First-principles data

With r²SCAN, we obtain for a neutral Ge vacancy (V_Ge) (site 7 of 7) in orthorhombic Ge₇C (Imm2, #44) (32-atom cell) a mean radial displacement of the defect's first coordination shell (positive outward) of -0.558 Å and a maximum host-atom displacement of 1.996 Å.
With r²SCAN, we obtain for a neutral Se antisite on the Te site (Se_Te) (next to 1 Cd and 3 Hg) in monoclinic Cd₂Hg₄Se₃Te₃ (Cm, #8) (36-atom cell) a mean radial displacement of the defect's first coordination shell (positive outward) of -0.126 Å and a maximum host-atom displacement of 0.172 Å.
Calculations on a neutral Zr vacancy (V_Zr) (6-fold site) in hexagonal Zr₄AuN₃ (P6₃/mmc, #194) (48-atom cell) with r²SCAN yield a mean radial displacement of the defect's first coordination shell (positive outward) of 0.110 Å and a maximum host-atom displacement of 0.122 Å.
Calculations on a neutral Ta antisite on the Nb site (Ta_Nb) in tetragonal TaNbRu₄Co₂ (P4/mmm, #123) (32-atom cell) with r²SCAN yield a mean radial displacement of the defect's first coordination shell (positive outward) of -0.002 Å and a maximum host-atom displacement of 0.005 Å.
With r²SCAN, we obtain for a neutral Zr antisite on the Pd site (Zr_Pd) in tetragonal ZrPdIn₅ (P4/mmm, #123) (28-atom cell) a mean radial displacement of the defect's first coordination shell (positive outward) of 0.073 Å and a maximum host-atom displacement of 0.100 Å.
Calculations on a neutral Al-on-Si antisite in La3PdAl3Si2 (P31m) (27-atom cell) with r²SCAN yield a mean radial displacement of the defect's first coordination shell (positive outward) of 0.018 Å and a maximum host-atom displacement of 0.086 Å.
Calculations on a neutral Zn vacancy (V_Zn) in monoclinic Fr₂ZnTe₂ (C2/c, #15) (30-atom cell) with HSE06 yield a mean radial displacement of the defect's first coordination shell (positive outward) of 0.017 Å and a maximum host-atom displacement of 0.266 Å.
Calculations on a neutral Mg-on-Zn antisite (8-fold site) in BaMg6Zn4 (P-6m2) (33-atom cell) with r²SCAN yield a mean radial displacement of the defect's first coordination shell (positive outward) of 0.116 Å and a maximum host-atom displacement of 0.136 Å.
With r²SCAN, we obtain for a neutral Ni vacancy (V_Ni) (site 2 of 5) in tetragonal WNi₁₄Ga (P4/mmm, #123) (32-atom cell) a mean radial displacement of the defect's first coordination shell (positive outward) of -0.021 Å and a maximum host-atom displacement of 0.042 Å.
Calculations on a neutral Co vacancy (V_Co) (next to 8 Co and 4 Cu) in tetragonal Co₃Cu (P4/mmm, #123) (32-atom cell) with PBEsol yield a mean radial displacement of the defect's first coordination shell (positive outward) of -0.020 Å and a maximum host-atom displacement of 0.026 Å.
Calculations on a neutral Zn vacancy (V_Zn) in tetragonal Ti₂Ni₉Zn (P4/mmm, #123) (48-atom cell) with r²SCAN yield a mean radial displacement of the defect's first coordination shell (positive outward) of -0.052 Å and a maximum host-atom displacement of 0.064 Å.
Calculations on a neutral F vacancy (V_F) (site 1 of 3) in orthorhombic RbBeF₃ (P2₁2₁2₁, #19) (40-atom cell) with HSE06 yield a mean radial displacement of the defect's first coordination shell (positive outward) of -0.083 Å and a maximum host-atom displacement of 0.341 Å.